formula; method; remark; result
Fm-3m SrF2(110) on Fm-3m ThO2(110), fit 2; r2SCAN+rVV10 with HSE06 band edges; -; "valence band offset ΔEv (positive if lower in ThO2) -3.06 eV; conduction band offset ΔEc (positive if lower in ThO2) -0.0240 eV"
SiO2 (001) (P4_12_12) covered by AlAs (100), fit 2; r2SCAN+rVV10 with HSE06 band edges; -; "valence band offset ΔEv (positive if lower in SiO2) 2.98 eV; conduction band offset ΔEc (positive if lower in SiO2) -2.60 eV"
CaF2 (110) covered by MgF2 (110), fit 3; r2SCAN+rVV10 with HSE06 band edges; -; "valence band offset ΔEv (positive if lower in CaF2) -0.424 eV; conduction band offset ΔEc (positive if lower in CaF2) -0.285 eV"
Fm-3m NaF(100) on I4/mmm OsAl2(001), fit 2; r2SCAN+rVV10 with HSE06 band edges; -; "valence band offset ΔEv (positive if lower in OsAl2) -6.93 eV; conduction band offset ΔEc (positive if lower in OsAl2) 0.876 eV"
RbAlF4 (001) covered by KF (100); r2SCAN+rVV10 with HSE06 band edges; -; "valence band offset ΔEv (positive if lower in RbAlF4) 0.335 eV; conduction band offset ΔEc (positive if lower in RbAlF4) -0.924 eV"
C2/m Ga2O3(100) on Pm-3m BaSnO3(100); r2SCAN+rVV10 with HSE06 band edges; -; "valence band offset ΔEv (positive if lower in BaSnO3) -0.722 eV; conduction band offset ΔEc (positive if lower in BaSnO3) 0.861 eV"
Fm-3m SrTe(100) on P21/c Ba3As14(001); r2SCAN+rVV10 with HSE06 band edges; -; "valence band offset ΔEv (positive if lower in Ba3As14) 1.09 eV; conduction band offset ΔEc (positive if lower in Ba3As14) 1.53 eV"
RbLaO2 (10-14) covered by GaAs (110); r2SCAN+rVV10 with HSE06 band edges; -; "valence band offset ΔEv (positive if lower in RbLaO2) 1.41 eV; conduction band offset ΔEc (positive if lower in RbLaO2) -2.03 eV"
Fd-3m C(100) on I-42m Zr3GeO8(001); r2SCAN+rVV10 with HSE06 band edges; -; "valence band offset ΔEv (positive if lower in Zr3GeO8) 2.87 eV; conduction band offset ΔEc (positive if lower in Zr3GeO8) 2.46 eV"
P21/c Ca3WO6(010) on F-43m SiGe(110); r2SCAN+rVV10 with HSE06 band edges; -; "valence band offset ΔEv (positive if lower in SiGe) -4.16 eV; conduction band offset ΔEc (positive if lower in SiGe) -0.547 eV"
cubic CdS (110) covered by LiF (100); r2SCAN+rVV10 with HSE06 band edges; -; "valence band offset ΔEv (positive if lower in CdS) -3.52 eV; conduction band offset ΔEc (positive if lower in CdS) 6.22 eV"
F-43m ZnSe(110) on R3m BaTiO3(11-20), fit 2; r2SCAN+rVV10 with HSE06 band edges; -; "valence band offset ΔEv (positive if lower in BaTiO3) 1.86 eV; conduction band offset ΔEc (positive if lower in BaTiO3) 0.539 eV"
ZrSe3 (001) covered by BiOCl (001); r2SCAN+rVV10 with HSE06 band edges; -; "valence band offset ΔEv (positive if lower in ZrSe3) -2.40 eV; conduction band offset ΔEc (positive if lower in ZrSe3) 0.0213 eV"
Pnma BeAl2O4(100) on C2/c CaAl4O7(100); r2SCAN+rVV10 with HSE06 band edges; -; "valence band offset ΔEv (positive if lower in CaAl4O7) 0.541 eV; conduction band offset ΔEc (positive if lower in CaAl4O7) 3.07 eV"
Fm-3m NaCl(100) on R-3m Ba3Nb2O8(01-12); r2SCAN+rVV10 with HSE06 band edges; -; "valence band offset ΔEv (positive if lower in Ba3Nb2O8) -0.127 eV; conduction band offset ΔEc (positive if lower in Ba3Nb2O8) 0.369 eV"
Pnma TaVO5(010) on R3m InSe(0001); r2SCAN+rVV10 with HSE06 band edges; -; "valence band offset ΔEv (positive if lower in InSe) -3.40 eV; conduction band offset ΔEc (positive if lower in InSe) -1.02 eV"
CaS (100) covered by BiOCl (001); r2SCAN+rVV10 with HSE06 band edges; -; "valence band offset ΔEv (positive if lower in CaS) -2.16 eV; conduction band offset ΔEc (positive if lower in CaS) -2.19 eV"
Fm-3m KCl(100) on P213 FeSi(100), fit 3; r2SCAN+rVV10 with HSE06 band edges; -; "valence band offset ΔEv (positive if lower in FeSi) -3.61 eV; conduction band offset ΔEc (positive if lower in FeSi) 1.52 eV"
Te (10-10) covered by AlN (10-10); r2SCAN+rVV10 with HSE06 band edges; -; "valence band offset ΔEv (positive if lower in Te) -1.98 eV; conduction band offset ΔEc (positive if lower in Te) 3.25 eV"
SbI3 (0001) covered by ε-GaSe (0001); r2SCAN+rVV10 with HSE06 band edges; -; "valence band offset ΔEv (positive if lower in SbI3) 0.803 eV; conduction band offset ΔEc (positive if lower in SbI3) 0.394 eV"
MgO (100) covered by RbCl (100); r2SCAN+rVV10 with HSE06 band edges; -; "valence band offset ΔEv (positive if lower in MgO) -0.892 eV; conduction band offset ΔEc (positive if lower in MgO) -1.29 eV"
Pm-3m SrTiO3(100) on P4/nmm PrSF(001); r2SCAN+rVV10 with HSE06 band edges; 4f levels left out; "valence band offset ΔEv (positive if lower in PrSF) 0.134 eV; conduction band offset ΔEc (positive if lower in PrSF) 1.39 eV"
R-3m YOF(0001) on P-3m1 Pr2O3(0001); r2SCAN+rVV10 with HSE06 band edges; 4f levels left out; "valence band offset ΔEv (positive if lower in Pr2O3) 0.356 eV; conduction band offset ΔEc (positive if lower in Pr2O3) 1.82 eV"
RbLaO2 (10-14) covered by SrTe (100); r2SCAN+rVV10 with HSE06 band edges; -; "valence band offset ΔEv (positive if lower in RbLaO2) 1.12 eV; conduction band offset ΔEc (positive if lower in RbLaO2) -1.43 eV"